DFT results

Calculations on BaSrGa2Si2 (space group #99) with DFT (PBEsol) yield a volume per atom of 25 A^3/atom.

Calculations on AuCuAl2O4 (space group #187) (at a pressure of 4 GPa) with DFT (PBEsol) yield a volume per atom of 10 A^3/atom.

With SOGGA11, we obtain for Ga3AlNSb2As (space group #6) a volume per atom of 22 A^3/atom.

With r²SCAN+rVV10, we obtain for ZnIn4As4S (space group R3m) a volume per atom of 27 A^3/atom.

With hybrid DFT (HSE06), we obtain for Ba3CaTa2O9 (space group P-3m1) a volume per atom of 15 A^3/atom.

With DFT (r2SCAN), we obtain for Zr3TiN4O2 (space group Cm) a volume per atom of 13 A^3/atom.

Calculations on TlGa3Al2Sb6 (space group #156) with DFT (PBEsol) yield a volume per atom of 30 A^3/atom.

Calculations on RuRh3 (space group Pmmm) with DFT (r2SCAN) yield a volume per atom of 14 A^3/atom.